{"formula": "Ta4SiSe8", "sg": "F-43m", "case": "Bi on the Si site (Bi_Si), 1-in-4 replacement", "xc": "r2SCAN+SOC", "remark": "doubtful: it includes the strain energy of another functional's geometry", "substitution energy [eV]": -0.39}
{"formula": "Li3RhH4", "sg": "Cmcm", "case": "neutral Li interstitial, 48-atom cell, from the pure elements", "xc": "mBEEF", "remark": "doubtful: it includes the strain energy of another functional's geometry", "formation energy [eV]": -0.11}
{"formula": "Ti2ZrC3", "sg": "I4/mmm", "case": "Si on the C site (Si_C) (next to 2 Ti and 4 Zr), 1-in-15 replacement", "xc": "PBEsol", "substitution energy [eV]": 3.41}
{"formula": "Al4CoIr2La", "sg": "R-3m", "case": "neutral Al vacancy defect (Vac_Al) (4-fold site), supercell size: 32 atoms, reference: pure elements", "xc": "vdW-DF", "remark": "doubtful: it includes the strain energy of another functional's geometry", "formation energy [eV]": 2.11}
{"formula": "caesium lead iodide", "sg": "Cmcm", "xc": "PET-OMAD-S (machine-learned potential)", "G_Hill [GPa]": 5.62, "Young's modulus (Voigt–Reuss–Hill average) [GPa]": 14.78, "VRH Poisson's ratio": 0.315, "polycrystalline longitudinal sound velocity [km/s]": 1.957, "shear sound speed (polycrystalline) [km/s]": 1.017, "Debye temperature from elastic constants [K]": 95.95}
{"formula": "CoZn3F8", "sg": "C2/m", "xc": "MACE-MPA-0 (machine-learned potential)", "Debye temperature from elastic constants [K]": 418.3}
{"formula": "La6Sn3O2", "sg": "I4/mmm", "case": "(101) surface, 14.3 Å film", "xc": "BEEF-vdW", "electron work function [eV]": 2.61}
{"formula": "Tl12PdNi", "sg": "I4/mmm", "xc": "MACE-MPA-0 (machine-learned potential)", "remark": "doubtful: the cell and its end members may not have kept one structure", "ΔE_mix vs. P4/mmm PdTl6 and P4/mmm NiTl6 [meV per atom]": 0.764}
{"formula": "Au2Nb", "sg": "I4/mmm", "case": "neutral antisite Au on the Nb sublattice (Au_Nb), supercell of 27 atoms", "xc": "OFR2", "mean density of states in a window of roughly ±0.4 eV centred on EF [states/eV per atom]": 0.675}
{"formula": "ScAu5", "sg": "P-62m", "case": "(10-10) surface, 8.6 Å film", "xc": "HSE06", "remark": "doubtful: it includes the strain energy of another functional's geometry", "surface energy per unit area [J/m2]": 0.99}
{"formula": "Bi2AuRb2Cs3", "sg": "R-3m", "case": "neutral Rb vacancy defect (Vac_Rb), supercell of 32 atoms", "xc": "r2SCAN", "average outward displacement of the defect's nearest neighbors [Å]": -0.281, "maximum host-atom displacement [Å]": 0.735}
{"formula": "HgCdS2(100) surface", "sg": "P-4m2", "case": "10.4 Å thick film", "xc": "r2SCAN", "theoretical bandgap [eV]": 1.26}
{"formula": "Ir2Ti", "sg": "C2/m", "case": "Pt on the Ir site (Pt_Ir) (next to 7 Ir and 5 Ti), 1-in-24 replacement", "xc": "PBEsol", "substitution energy [eV]": -0.29}
{"formula": "SnCu4Au", "sg": "F-43m", "case": "neutral Sn vacancy defect (Vac_Sn), supercell of 24 atoms", "xc": "HSE06", "mean density of states in a window of roughly ±0.4 eV centred on EF [states/eV per atom]": 0.286}
{"formula": "Bi3Hf2Cu", "sg": "P-4m2", "case": "Zn on the Cu site (Zn_Cu), 1-in-4 replacement", "xc": "PBEsol", "mean density of states in a window of roughly ±0.4 eV centred on EF [states/eV per atom]": 0.568}
{"formula": "Y2RuAgC", "sg": "P4/mmm", "case": "Ta substituting for Y, 1 in 12", "xc": "r2SCAN", "substitution energy [eV]": 1.80}
{"formula": "Al2FeMn(100) surface", "sg": "I-4m2", "case": "3.6 Å thick film", "xc": "LDA", "remark": "doubtful: it includes the strain energy of another functional's geometry", "surface energy per unit area [J/m2]": 2.06}
{"formula": "MoRb2O2S2(001) surface", "sg": "C2/c", "case": "4.2 Å thick film", "xc": "PBEsol", "theoretical smallest valence-to-conduction band gap at the same k-point [eV]": 2.644}
{"formula": "sigma-nickel diphosphate(010) surface", "case": "4.9 Å thick film", "xc": "HISS", "remark": "not the ground state", "maximum local spin moment [μB]": 1.779}
{"formula": "GaIn2ScN4(010) surface", "sg": "C2/m", "case": "6.4 Å thick film", "xc": "PBEsol", "theoretical bandgap [eV]": 0.25}
{"formula": "Ga3Co2V", "sg": "P4/mmm", "case": "neutral antisite Co on the vanadium sublattice (Co_V), supercell size: 24 atoms, reference: pure elements", "xc": "PBEsol", "formation energy [eV]": 0.34}
{"formula": "Ba4SeTe3", "sg": "Cmmm", "xc": "PET-OMAD-S (machine-learned potential)", "cell volume per atom [Å³ per atom]": 40.2}
{"formula": "Mg2WPd9", "sg": "P4/mmm", "case": "neutral Pd-on-W antisite, 48-atom cell, from the pure elements", "xc": "r2SCAN+SOC", "remark": "doubtful: it includes the strain energy of another functional's geometry", "formation energy [eV]": 0.02}
{"formula": "CoIr2Ru", "sg": "P4/mmm", "xc": "MACE-MPA-0 (machine-learned potential)", "remark": "without LO-TO splitting", "highest-frequency Γ mode without LO–TO splitting [cm^-1]": 241}